Calculated properties

Within DFT-r2SCAN, α-LiH$_{2}$N (#82) (under biaxial strain of -3% in the (110) plane) (remark: doubtful) is found to have a hole effective mass (harmonic mean over directions) of 3.622 m₀.

Within DFT-PBE, hexagonal WO3 (P6/mmm) (+1% uniaxial strain along [11-20], other dimensions held) (remark: doubtful) is found to have a hole effective mass (harmonic mean over directions) of 1.951 m₀.

FeBiLaScO$_{6}$ (#146) (under biaxial strain of +2.4% in the (0001) plane) was studied in DFT-PBE (remark: doubtful), where its hole effective mass (harmonic mean over directions) equals 6.528 m₀.

Within DFT-PBE, Ge$_{5}$SnN$_{8}$ (#6) (under biaxial strain of -1% in the (100) plane) (remark: doubtful) is found to have a hole effective mass (harmonic mean over directions) of 3.658 m₀.